Simulation summary

Within r2SCAN+rVV10, the band of the Si-O stretch of OH bonded to Si (mixed with the motion of the slab's own bonds; 2 modes per cell) at the reacting site after the step O-H* + HfBr4 → O-HfBr3* + HBr on (101)-oriented alpha-cristobalite SiO2 with 4.9 Q3 Si-OH surface sites per nm² (1.6 nm² cell) (remark: not checked against measurements; the product may have lower forms) is found to have an infrared intensity per cell for polarization perpendicular to the surface of 41 km/mol.

The band of the Si-H stretch of SiH3 bonded to Ge (2 modes per cell) at the reacting site after the step SiH4(g) → SiH3* + H* (at two bonded surface atoms (bare Ge and bare Ge)) on otherwise hydrogen-terminated Si(110) surface (1.3 nm² cell) was studied in r2SCAN+rVV10 (remark: not checked against measurements; this method's intensities are noisy on Si and Ge, and weak ones by twofold or more; the product may have lower forms), where its infrared intensity per cell for polarization perpendicular to the surface equals 34 km/mol.

Within DFT (PBEsol), the band of the Ge-H stretch of GeH bonded to three Ge (one mode per cell) at the reacting site before the step AsH3(g) → AsH2* + H* (at two bonded surface atoms (bare Ge and bare Ge)) on otherwise hydrogen-terminated Ge(110) surface (1.4 nm² cell) (remark: not checked against measurements) is found to have an infrared intensity per cell for polarization perpendicular to the surface of 15 km/mol.

The band of the rock of CH3 bonded to C (mixed with the twist of CH2 bonded to C and Zn; the higher in wavenumber of 2 such; one mode per cell) at the reacting site after the step O-H* + ZnEt2 → O-ZnEt* + C2H6 on (-111) facet of monoclinic HfO2 hydroxylated to 2.3 terminal and 2.3 bridging OH sites per nm² (1.3 nm² cell) was studied in DFT (PBEsol) (remark: not checked against measurements; the product may have lower forms), where its infrared intensity per cell for polarization perpendicular to the surface equals 0.3 km/mol.

The band of the antisymmetric C-H stretch of CH3 bonded to C (6 modes per cell) at the reacting site after the step N-H* + Hf(NEtMe)4 → N-Hf(NEtMe)3* + HNEtMe on β-Si3N4(0001) with surface densities of 6.0 nm⁻² for NH2 and 6.0 nm⁻² for NH (1.5 nm² cell) was studied in DFT (PBEsol) (remark: not checked against measurements; the product may have lower forms), where its infrared intensity per cell for polarization perpendicular to the surface equals 22 km/mol.

The band of the wag of NH2 bonded to Ga (mixed with the rock of NH2 bonded to Ga; 6 modes per cell) on GaN(10-10), with one NH2 on each top Ga and one H on each top N (1.0 nm² cell) was studied in rev-vdW-DF2 (remark: not checked against measurements), where its infrared intensity per cell for polarization perpendicular to the surface equals 19 km/mol.

Within DFT (PBEsol), the band of the rock of CH3 bonded to Si (mixed with the antisymmetric Si-C stretch of CH3 bonded to Si; the lower in wavenumber of 2 such; 2 modes per cell) at the reacting site after the step O-H* + SiMe3(NMe2) → O-SiMe3* + HNMe2 on amorphous Al2O3 with 7.2 OH per nm² (1.1 nm² cell) (remark: not checked against measurements; one small patch, and a learned potential made the glass; the product may have lower forms; rough, from few k-points) is found to have an infrared intensity per cell, sum of the two in-plane polarizations of 55 km/mol.

Within DFT (PBEsol), the band of the rock of CH3 bonded to N (the 4th highest in wavenumber of 4 such; one mode per cell) at the reacting site after the step SiMe3(NMe2) → SiMe3* + NMe2* on bare AlN(10-10) (0.9 nm² cell) (remark: not checked against measurements; the product may have lower forms; rough, from few k-points) is found to have an infrared intensity per cell, sum of the two in-plane polarizations of 1.4 km/mol.

The band of the antisymmetric deformation of SiH3 bonded to C (the higher in wavenumber of 2 such; one mode per cell) at the reacting site after the step SiH4(g) → SiH3* + H* (at two bonded surface atoms (bare Si and bare C)) on (11-20)-oriented 4H-SiC with hydrogen surface termination outside the reaction site (1.1 nm² cell) was studied in rev-vdW-DF2 (remark: not checked against measurements; the product may have lower forms), where its infrared intensity per cell for polarization perpendicular to the surface equals 1.0 km/mol.